First-principles data

[DD-PBE0 on HSE06 geometries] wurtzite aluminum nitride, (Ga_Al + V_N) complex, charge 0, spin 1/2, about C1 symmetry, nucleus: Al with 3 N at 1.87 to 1.90 Å, 3.13 Å from the atom with the most spin: ²⁷Al CQ = 11.8 MHz, net spin within the atom's Voronoi cell = 0.142 electrons
[PBEsol on HSE06 geometries] α-alumina (No. 167), (N_O + Si_Al) complex, charge +1, spin 1/2, about C1 symmetry, nucleus: Al with 5 O at 1.82 to 1.99 Å and 1 N at 2.16 Å, 2.16 Å from the atom with the most spin: ²⁷Al CQ = 3.57 MHz, net spin within the atom's Voronoi cell = 0.014 electrons